Calculations on CdO(100) deposited on WO₃(001) with r2SCAN+rVV10 with HSE06 band edges yield a valence offset (film less substrate) of 1.15 eV and a conduction offset (film less substrate) of 0.363 eV.
Calculations on a MgI₂(0001)/SrZn₂As₂(0001) junction with r2SCAN+rVV10 yield a work of separation of 0.302 J/m², a shortest distance across of 3.17 Å and an interface dipole of -0.996 eV.
Calculations on an AlSb(100)/FeAs₂(101) junction with r2SCAN+rVV10 yield a work of separation of 2.06 J/m², a shortest distance across of 2.46 Å and an interface dipole of 0.496 eV.
With r2SCAN+rVV10, we obtain for a Ti₂AlC(0001)/MgO₂H₂(0001) junction, coincidence cell 2 a shortest distance across of 2.17 Å and an interface dipole of 4.43 eV.
With r2SCAN+rVV10 with HSE06 band edges, we obtain for Fm-3m BaF2(111) on P-3m1 BaMg2As2(0001), fit 2 a valence offset (film less substrate) of -5.65 eV and a conduction offset (film less substrate) of 1.61 eV.
With r2SCAN with HSE06 band edges, we obtain for the ZnSe(001)–Ca interface (remark: this method failed a lab check: a barrier's change between two contacts on one III–V crystal; this method failed a lab check: a barrier's change between two nitrides or other such compounds on Si or Ge) an electron barrier of -0.234 eV and a hole barrier of 2.53 eV.
Calculations on P63/mmc WSe2(0001) on P42/mnm MgH2(100), fit 2 with r2SCAN+rVV10 yield a work of separation of 0.224 J/m², a shortest distance across of 2.90 Å and an interface dipole of -0.297 eV.
With r2SCAN+rVV10, we obtain for a Ti(0001)/cubic C(110) junction, coincidence cell 2 (remark: this method failed a lab check: work of separation) a work of separation of 6.47 J/m².
Calculations on GaS(0001) deposited on Te(101̄0) with r2SCAN+rVV10 with HSE06 band edges yield a valence offset (film less substrate) of -1.36 eV and a conduction offset (film less substrate) of 0.510 eV.
Calculations on a MgF₂(110)/CdCl₂(0001) junction with r2SCAN+rVV10 yield a work of separation of 0.213 J/m², a shortest distance across of 2.92 Å and an interface dipole of 0.0788 eV.
With r2SCAN+rVV10, we obtain for a Co₂Si(001)/ZnTe(110) junction (remark: this method failed a lab check: work of separation) a work of separation of 1.68 J/m².
Calculations on a LaZn₅(101̄0)/Ge(110) junction, coincidence cell 3 with r2SCAN+rVV10 (remark: this method failed a lab check: work of separation) yield a work of separation of 2.22 J/m².